Computed values

compound & system & theory & remark & initial-state zinc 1s core-electron binding energy minus its mean value in the film without defects [eV] & change in the atom's initial-state Zn 1s binding energy on introducing the defect [eV] \\
\hline
amorphous In-Ga-Zn-O (In:Ga:Zn = 1:1:4) & Zn atom (bonded to 4 O; 2.53 Å from the defect) at an O vacancy holding one H (charge +1; as H on metal; the missing O was bonded to 1 In and 3 Zn; nearest metals Zn at 1.7 Å, Zn at 1.9 Å, In at 2.2 Å, Zn at 2.5 Å and Ga at 3.6 Å) & r²SCAN & not checked against measurements; a learned potential made the glass; without the cell's charged background, about 0.2 eV higher per unit of positive charge; with the core hole its sign may differ & 0.18 & 0.39 \\
non-crystalline InGaZnO$_{4}$ formed by cooling at 3 kelvin per picosecond & Zn atom (bonded to 4 O; 3.10 Å from the defect) at interstitial H (charge +1; as a hydroxyl; nearest metals Zn at 2.5 Å, In at 2.6 Å, Ga at 2.9 Å, Zn at 2.9 Å and Zn at 3.1 Å) & r²SCAN & not checked against measurements; a learned potential made the glass; includes a lasting rearrangement of the glass; without the cell's charged background, about 0.2 eV higher per unit of positive charge; with the core hole its sign may differ & 0.03 & 0.12 \\
amorphous In-Ga-Zn oxide (In:Ga:Zn = 2:1:1) & Zn atom (bonded to 4 O; 3.82 Å from the defect) at interstitial H (charge -1; as H on metal; nearest metals Zn at 1.6 Å, In at 2.1 Å, Ga at 2.7 Å, Zn at 2.8 Å and In at 3.2 Å) & r²SCAN & not checked against measurements; a learned potential made the glass; usually not the lowest form at this charge; without the cell's charged background, about 0.2 eV higher per unit of positive charge; with the core hole its sign may differ & 0.25 & -0.01 \\
non-crystalline In-Zn oxide of metal composition In:Zn = 1:3 & Zn atom (bonded to 4 O; 3.98 Å from the defect) at interstitial H (charge -1; as H on metal; nearest metals Zn at 1.6 Å, Zn at 1.8 Å, Zn at 1.8 Å, Zn at 2.5 Å and Zn at 3.3 Å) & r²SCAN & not checked against measurements; a learned potential made the glass; usually not the lowest form at this charge; without the cell's charged background, about 0.2 eV higher per unit of positive charge; with the core hole its sign may differ & 0.13 & 0.03 \\
amorphous In-Ga-Zn oxide (In:Ga:Zn = 2:1:2) & Zn atom (bonded to 3 O and 1 H; to 4 O without the defect; 1.99 Å from the defect) at an O vacancy holding one H (charge -1; as H on metal; the missing O was bonded to 2 In and 2 Zn; nearest metals Zn at 2.0 Å, In at 2.1 Å, In at 2.3 Å, Zn at 2.4 Å and Ga at 2.7 Å) & r²SCAN & not checked against measurements; a learned potential made the glass; it may ionize in a larger cell; metals trap two of the electrons, and in HSE06 such forms are almost never as stable as charge +1; without the cell's charged background, about 0.2 eV higher per unit of positive charge; with the core hole its sign may differ & 0.82 & 0.95 \\
amorphous In-Ga-Zn-O (In:Ga:Zn = 1:1:2) & Zn atom (bonded to 4 O; 3.81 Å from the defect) at an O vacancy holding one H (charge -1; as H on metal; the missing O was bonded to 1 In and 2 Zn; nearest metals Zn at 1.9 Å, Zn at 2.3 Å, Zn at 2.9 Å, In at 2.9 Å and Zn at 3.3 Å) & r²SCAN & not checked against measurements; a learned potential made the glass; it may ionize in a larger cell; metals trap two of the electrons, and in HSE06 such forms are almost never as stable as charge +1; includes a lasting rearrangement of the glass; without the cell's charged background, about 0.2 eV higher per unit of positive charge; with the core hole its sign may differ & -0.08 & -0.27 \\
amorphous In-Ga-Zn-O (In:Ga:Zn = 5:1:6) & Zn atom (bonded to 4 O; 3.42 Å from the defect) at an O vacancy holding one H (charge +1; as H on metal; the missing O was bonded to 2 In and 2 Zn; nearest metals Zn at 2.2 Å, In at 2.2 Å, Zn at 2.6 Å, Zn at 2.6 Å and In at 2.7 Å) & r²SCAN & not checked against measurements; a learned potential made the glass; without the cell's charged background, about 0.2 eV higher per unit of positive charge; with the core hole its sign may differ & -0.11 & 0.06 \\
amorphous In-Ga-Zn-O (In:Ga:Zn = 1:4:1) & Zn atom (bonded to 6 O; to 4 O without the defect; 3.45 Å from the defect) at an O vacancy (charge 0; the missing O was bonded to 1 In and 2 Ga; nearest metals In at 1.1 Å, Ga at 1.5 Å, Ga at 3.2 Å, Ga at 3.3 Å and Ga at 3.4 Å) & r²SCAN & not checked against measurements; a learned potential made the glass; includes a lasting rearrangement of the glass; with the core hole its sign may differ & -0.04 & -0.50 \\
amorphous In-Ga-Zn-O (In:Ga:Zn = 1:3:6) & Zn atom (bonded to 4 O; 2.09 Å from the defect) at an O vacancy holding two H (charge +2; as one H on metal and a hydroxyl; the missing O was bonded to 1 Ga and 3 Zn; nearest metals Ga at 1.7 Å, Zn at 2.0 Å, Zn at 2.1 Å, Zn at 2.4 Å and Ga at 3.3 Å) & r²SCAN & not checked against measurements; a learned potential made the glass; includes a lasting rearrangement of the glass; without the cell's charged background, about 0.2 eV higher per unit of positive charge; with the core hole its sign may differ & 0.68 & -0.03 \\
amorphous In-Zn oxide (In:Zn = 1:5) & Zn atom (bonded to 4 O; 3.61 Å from the defect) at an O vacancy (charge +2; the missing O was bonded to 4 Zn; nearest metals Zn at 1.7 Å, Zn at 2.1 Å, Zn at 2.9 Å, Zn at 2.9 Å and Zn at 3.0 Å) & r²SCAN & not checked against measurements; a learned potential made the glass; without the cell's charged background, about 0.2 eV higher per unit of positive charge; with the core hole its sign may differ & -0.22 & 0.20 \\
amorphous Ga-Zn oxide (Ga:Zn = 1:2) & Zn atom (bonded to 4 O; 3.41 Å from the defect) at an O vacancy (charge +2; the missing O was bonded to 2 Ga and 2 Zn; nearest metals Ga at 2.1 Å, Zn at 2.4 Å, Zn at 2.8 Å, Ga at 3.0 Å and Zn at 3.4 Å) & r²SCAN & not checked against measurements; a learned potential made the glass; includes a lasting rearrangement of the glass; without the cell's charged background, about 0.2 eV higher per unit of positive charge; with the core hole its sign may differ & 0.50 & 0.46 \\
amorphous In-Ga-Zn-O (In:Ga:Zn = 3:1:2) & Zn atom (bonded to 4 O; 3.64 Å from the defect) at an O vacancy holding two H (charge 0; as two H on metals; the missing O was bonded to 4 In; nearest metals In at 1.9 Å, In at 2.2 Å, In at 2.4 Å, In at 2.4 Å and Ga at 3.4 Å) & r²SCAN & not checked against measurements; a learned potential made the glass; with the core hole its sign may differ & 0.10 & 0.04 \\
amorphous In-Ga-Zn-O (In:Ga:Zn = 2:2:1) & Zn atom (bonded to 4 O; 3.10 Å from the defect) at interstitial H (charge +1; as a hydroxyl; nearest metals In at 2.3 Å, In at 2.6 Å, In at 2.7 Å, In at 2.7 Å and Ga at 3.0 Å) & r²SCAN & not checked against measurements; a learned potential made the glass; includes a lasting rearrangement of the glass; without the cell's charged background, about 0.2 eV higher per unit of positive charge; with the core hole its sign may differ & -0.02 & -0.01 \\
amorphous In-Ga-Zn-O (In:Ga:Zn = 3:1:1) & Zn atom (neighbours O at 1.88, 1.93 and 2.00 Å; nearest metal In at 3.00 Å; 2.36 Å from the defect) at an O vacancy (charge +2; the missing O was bonded to 2 In and 2 Zn; nearest metals In at 2.2 Å, In at 2.3 Å, Zn at 2.4 Å, Zn at 2.8 Å and Zn at 3.0 Å) & r²SCAN & not checked against measurements; a learned potential made the glass; without the cell's charged background, about 0.2 eV higher per unit of positive charge; with the core hole its sign may differ & 0.74 & 0.89 \\
amorphous In-Ga-Zn-O (In:Ga:Zn = 2:1:3) & Zn atom (bonded to 5 O; to 4 O without the defect; 3.00 Å from the defect) at interstitial H (charge -1; as a hydroxyl; nearest metals Zn at 2.3 Å, Zn at 2.4 Å, Zn at 2.5 Å, In at 2.5 Å and Zn at 2.7 Å) & r²SCAN & not checked against measurements; a learned potential made the glass; it may ionize in a larger cell; metals trap two of the electrons, and in HSE06 such forms are almost never as stable as charge +1; includes a lasting rearrangement of the glass; without the cell's charged background, about 0.2 eV higher per unit of positive charge; with the core hole its sign may differ & 0.00 & -0.26 \\
amorphous In-Ga-Zn-O (In:Ga:Zn = 4:2:3) & Zn atom (bonded to 5 O; to 4 O without the defect; 3.67 Å from the defect) at interstitial H (charge +1; as a hydroxyl; nearest metals Zn at 2.5 Å, Zn at 2.7 Å, Zn at 2.8 Å, In at 2.9 Å and Ga at 3.6 Å) & r²SCAN & not checked against measurements; a learned potential made the glass; without the cell's charged background, about 0.2 eV higher per unit of positive charge; with the core hole its sign may differ & -0.08 & 0.03 \\